First-principles data

We ran HSE on a neutral S(Hf) center in a sheet of Hf2TiS6 (36-atom cell) (remark: doubtful) and found that its IP is 6.90 eV.
We ran PET-OMat-S (machine-learned potential) on Nb5Ru6Pd [Immm] and found that its bulk modulus B_0 is 225 GPa.